DFT results

crystal & system & theory & result \\
\hline
α-quartz SiO2(0001) with 9.7 geminal silanols per nm² & etch step (*O)2SiF2 + CF4(g) → (*O)SiF3 + *OCF3 (CF4 breaking the Si-O back bond), 1.44 nm² cell & r2SCAN+rVV10 & r(Si–F) (newly formed bond, product) 1.58 Å; r(O–C) (newly formed bond, product) 1.32 Å \\
dimer-reconstructed Si(100)-(2×1) surface with each dimer atom capped by one F & etch step (*Ge)2(*SiF)SiF + F2(g) → (*Ge)2SiF2 + *SiF2 (F2 breaking the Si-Si dimer bond; Ge in place of two of the site's Si neighbours), 1.18 nm² slab cell & r2SCAN+rVV10 & length of the new Si-F bond in the product (shorter of two) 1.58 Å; length of the new Si-F bond in the product (longer of two) 1.58 Å \\